DFT results

Crystal; Space group; Case; Method; Remark; Result; measured
BaB2PbO6; R-3; -; HSE06; -; "a-axis length 5.094 Å; unit-cell parameter c 18.20 Å"; -
AlFeNi2C; P4/mmm; -; PBEsol; -; "a-axis length 3.734 Å; unit-cell parameter c 3.681 Å; ρ 6.865 g/cm³; avg. NN distance r_NN 2.007 Å; average distance from Al to its 12 nearest neighbors 2.628 Å"; -
B1 HfC; -; platinum at the hafnium position (Pt_Hf), 1 in 16; r2SCAN; -; "a-axis length 4.628 Å; average distance from the impurity site to the 6 nearest atoms 2.322 Å; per-atom volume change ΔV/V_0 -0.842 %"; -
Fe5Sn; P-3m1; -; r2SCAN; -; "a-axis length 4.176 Å; unit-cell parameter c 5.234 Å; ρ 8.360 g/cm³; avg. NN distance r_NN 2.486 Å; smallest interatomic separation 2.432 Å"; -
Ta4Mo3Ir; Pmmm; hafnium at the tantalum position (Hf_Ta) (next to 4 Ir and 4 Mo), 6.25% Hf; r2SCAN; -; "a-axis length 3.221 Å; lattice parameter b 4.531 Å; unit-cell parameter c 9.066 Å; average distance from the impurity site to the 8 nearest atoms 2.788 Å; per-atom volume change ΔV/V_0 0.372 %"; -
NbWIr6; P-6m2; titanium at the tungsten position (Ti_W), 1 in 6; r2SCAN; -; "a-axis length 5.528 Å; unit-cell parameter c 4.418 Å; average distance from the impurity site to the 12 nearest atoms 2.757 Å; per-atom volume change ΔV/V_0 -0.063 %"; -
ordered Sn0.1875Si0.3125Ge0.5; R3m; arsenic at the germanium position (As_Ge) (site 5 of 8), 1 in 24; r2SCAN; -; "a-axis length 4.083 Å; unit-cell parameter c 80.00 Å; average distance from the impurity site to the 4 nearest atoms 2.566 Å; per-atom volume change ΔV/V_0 0.367 %"; -
In4AlAs3Sb2; Cm; -; r2SCAN; -; "a-axis length 7.573 Å; lattice parameter b 4.400 Å; unit-cell parameter c 18.13 Å; ρ 5.296 g/cm³; avg. NN distance r_NN 2.641 Å; average distance from In to its 4 nearest neighbors 2.722 Å"; -
Pd3Au2In2Sn; R3m; platinum at the palladium position (Pt_Pd) (next to 4 Au, 4 In and 3 Pd), 16.7% Pt; r2SCAN; -; "a-axis length 4.426 Å; average distance from the impurity site to the 11 nearest atoms 2.841 Å"; -
CdHg4Zn3Te8; Cmm2; lithium at the zinc position (Li_Zn) (site 2 of 2), 1 in 6; r2SCAN; -; "a-axis length 9.103 Å; lattice parameter b 9.061 Å; unit-cell parameter c 12.71 Å; average distance from the impurity site to the 4 nearest atoms 2.725 Å; per-atom volume change ΔV/V_0 -0.019 %"; -
Mg2PN3; Cmc21; niobium at the magnesium position (Nb_Mg), 1 in 12; HSE06; -; "a-axis length 9.818 Å; lattice parameter b 5.649 Å; unit-cell parameter c 4.707 Å; average distance from the impurity site to the 4 nearest atoms 2.225 Å; per-atom volume change ΔV/V_0 1.230 %"; -
CsFeF4; P4/nmm; -; r2SCAN; not the ground state; "a-axis length 7.815 Å; unit-cell parameter c 6.490 Å"; a = 7.794, c = 6.553 Å (β, tetragonal, 298 K, X-ray diffraction)